| formula | symmetry | functional | remark | harmonic average of the effective mass of holes over crystal directions [m_e] |
|---|---|---|---|---|
| tetragonal BaSrCa₂As₂O | No. 107 | DFT-r2SCAN | - | 0.324 |
| orthorhombic BaScAgS₂Te | No. 63 | vdW-DF | doubtful | 0.522 |